First-principles data

α-cristobalite SiO2(101) with OSiMe3 and OH coverages of 2.4 and 2.4 nm⁻², C atom (in C4F6; bonded to F and 2 C, and to Si of the surface) of reacted hexafluorobutadiene (turned into C5H3F6 (with CH3 from the slab, on Si)), coverage 0.61 per nm²
functional: PBEsol ΔSCF on r2SCAN+rVV10 geometries
remark: its lab check passed, but had no case like this; one of several forms of this termination; other products may be lower
core-level C 1s binding energy (from the vacuum level of the adsorbate-free surface, calibrated to one measured line): 291.99 eV